Task: estimate the RPBE result for a single additional P atom in orthorhombic TiSi2 in Cmcm (on a Si site, having kicked out the Si atom) (remark: not checked against measurements).
Answer: formation energy relative to the most stable P site in the extreme Ti-rich limit, where a native defect has zero formation energy 4.82 eV, formation energy relative to the most stable P site in the extreme Si-rich limit, where a native defect has zero formation energy 3.73 eV and formation energy relative to the most stable P site, at the midpoint of the chemical potential range 4.28 eV